r2SCAN+rVV10 predicts that anatase TiO2 with 1 In for Ti and 1 V for Ti in 16 formula units (lowest arrangement found, stress-free, space group P1, the ideal anatase cell's axes a ≤ b) (remark: this method missed its lab check; the cell is polar, so this may be a frozen ferroelectric's response) has a soft-mode frequency along a of 48 cm-1, a soft-mode frequency along b of 257 cm-1, a soft-mode frequency along c of 317 cm-1, a soft-mode share of the ionic permittivity along a of 0.35, a soft-mode share of the ionic permittivity along b of 0.28 and a soft-mode share of the ionic permittivity along c of 0.13.

rev-vdW-DF2 gives TiCl₄* dissociation to TiCl₃* + Cl* over I-precovered (5.9 nm⁻²), Si-terminated C54-TiSi₂(111) (cell cross-section 1.36 nm^2) (remark: this method missed its lab check on clean surfaces' barriers; the layer has a lower arrangement that the search missed; only an estimate, as no saddle converged; it binds differently on the clean surface) an energy of the transition state less that on the clean surface, both relative to the gas of 0.61 eV.

r2SCAN+rVV10//rev-vdW-DF2 gives adsorbed SiH₃N(CH₃)₂ on the Si-terminated tetragonal-phase WSi₂(112) slab with a preadsorbed CH₃ coverage of 4.8 nm⁻² (cell cross-section 1.24 nm^2) (remark: the same calculation in rev-vdW-DF2 missed its lab check on clean surfaces) an adsorption energy (negative if bound) of -0.34 eV.

LAK on r2SCAN geometries predicts that InAlP₂ (P-4m2) with a substitutional Si concentration of 3.4×10²⁰/cm³ (3.12% of Al lattice sites) (ordered alloy phase, periodic dopants in the neutral charge state, undoped r2SCAN lattice vectors, spin-orbit effects omitted) (remark: not checked against measurements) has a number of free electrons per dopant of 1.

B2GP-PLYP-D3(BJ)//ωB97X-D3(BJ) gives the gas-phase dissociation NbHEt4 → NbEt4 + H (remark: not checked against measurements) a bond dissociation energy at 0 K of 2.35 eV.

HSE06 predicts that Re on the Ga site (Re_{Ga}) in monoclinic IGZO (P2/m) (Ga and Zn ordered in rows, charge +1, spin 3/2, about C1 symmetry, nucleus: Ga with 5 O at 1.85 to 2.21 Å, 3.5 Å from the atom with the most spin) (remark: the isotropic part lacks core polarization) has an isotropic ⁶⁹Ga hyperfine coupling a of 72.2 MHz and an axial ⁶⁹Ga hyperfine coupling b (A∥ = a + 2b) of 2.54 MHz.

DD-PBE0 on HSE06 geometries predicts that a defect pair of Hf on the Y site and a vacant O site (Hf_{Y}–Va_{O}) in cubic yttrium oxide (Ia-3) (charge 0, spin 1/2, on the Y site with 6 O at a mean 2.28 Å, about C1 symmetry, nucleus: Y with 5 O at 2.24 to 2.35 Å, with the most spin) (remark: hardly checked against measurements for such a metal; the orbital term is left out, and may be large; the isotropic part lacks core polarization) has an isotropic ⁸⁹Y hyperfine coupling a of -25.6 MHz and an axial ⁸⁹Y hyperfine coupling b (A∥ = a + 2b) of -4.23 MHz.

HISS gives a Ga dangling bond (backed by three N) with added O near the interface of SiO2 on the polar faces of GaN (0.7 Å into the GaN from interface 1, the Ga face, (0001), of GaN against SiO2) (remark: one site in one model; a lower structure may be missing; the passivant also bonds to other atoms; the same calculation in HSE06 missed its lab check) a transition level above valence band of GaN (+1/0) of 1.32 eV and a transition level above valence band of GaN (0/-1) of 1.58 eV.

HSE06 on HSE06+D3(BJ) geometries predicts that a W atom (bonded to 5 Se at 2.49 to 2.54 Å and 1 W at 3.09 Å; 2.5 Å from the defect's centre; 3.1 Å into the monolayer WSe2 from the other interface) at a Se vacancy (charge -1; spin moment 1 μB; 1.6 Å into the monolayer WSe2 from the interface) in a stack of amorphous HfO2 on monolayer WSe2 (remark: one small model of the interface) has an intrinsic-atomic-orbital (IAO) charge of W (ground state) of 0.25 e.

optB86b-vdW on r2SCAN geometries gives Pt diffusion by exchange with a vacancy in hexagonal hafnium diboride (P6/mmm) (substitutional on the Hf site, paired with a Hf vacancy, chemical potentials limited by the elemental phases or spontaneous vacancy formation, competing compounds neglected) (remark: the same calculation in r2SCAN missed its lab check; may not be converged with the cell's size; an upper bound; diffusion in real samples may be far faster) an activation energy of diffusion with equilibrium vacancies (Hf-rich) of 9.07 eV and an activation energy of diffusion with equilibrium vacancies (B-rich) of 5.94 eV.

r2SCAN+rVV10 gives a 5-atom Fe cluster on Cu(100) (lowest flat-lying form) a shortest Fe-Fe distance within the cluster of 2.29 Å, a shortest distance to a surface Cu atom of 2.34 Å, a net Bader charge on the cluster of 0.96 e, a net Hirshfeld spin moment on the cluster of 16.1 μB and an adhesion energy against the free cluster frozen in this shape (positive if bound) of 10.59 eV.

PBEsol on HSE06 geometries gives Ta on the Si site (Ta_{Si}) in 4H-silicon carbide (4H polytype, charge 0, spin 1/2, on the quasi-cubic site of Si, about C1 symmetry, nucleus: Si with 4 C at 1.86 to 1.91 Å, 3.04 Å from the atom with the most spin) (remark: not fully relaxed; the isotropic part lacks core polarization) an isotropic ²⁹Si hyperfine coupling a of -76.8 MHz and an axial ²⁹Si hyperfine coupling b (A∥ = a + 2b) of -1.17 MHz.

RPBE//rev-vdW-DF2 gives the reaction SiH3CH3* → CH3* + SiH3* on Si-terminated CoSi2(111) precovered with 3.4 (EtCp) per nm² (cell cross-section 1.49 nm^2) (remark: the layer has a lower arrangement that the search missed; only an estimate, as no saddle converged) an energy of the transition state relative to the gas-phase reactant of 4.05 eV.

r2SCAN gives one H substituting for O in amorphous In-W-Zn oxide (In:W:Zn = 3:1:2) (total charge +1, r(H–In)₁ = 1.79 Å, r(H–In)₂ = 2.16 Å, r(H···O) = 2.71 Å to the nearest O) (remark: a learned potential made the glass; this method's wavenumbers just missed their lab check) a highest harmonic wavenumber of H of 1550 cm-1 and a Bader charge of H of -0.42 e.

HSE06 ΔSCF on r2SCAN+rVV10 geometries gives an O atom (in C4H12NO3Si; bonded to 2 O; accepting an H bond from O) of the adsorbed product of the step O-SiH2(NEt2)* + O3 → O-SiH2(NEtCHMe-OOOH)* (earlier: SiH2(NEt2)2 binds at O-H and loses NEt2 as HNEt2) on (101) surface of α-cristobalite SiO₂ with a single-silanol density of 4.9 nm⁻² (surface coverage 0.61 nm⁻²) (remark: not checked against measurements; the product may have lower forms; less sure, as electrons probably drifted into a level that the hole pulls down) a core-level O 1s binding-energy shift (relative to O bonded to 2 O in gaseous O3) of -6.68 eV.

TASK on r2SCAN+rVV10 geometries gives a shorted capacitor of polar (Pca21) Hf0.5Zr0.5O2 (111) between Ru(0001) electrodes (6 cation planes thick, ordered alloy, hcp Ru strained to fit the film, abrupt single-domain model, polarization counted from cubic fluorite, with Mo in place of the metal of the electrode's first plane at its top interface) (remark: not checked against measurements; such voltages were far off in lab checks, mostly with the wrong sign) a built-in voltage (top electron barrier minus bottom, at zero displacement field) of -0.70 V.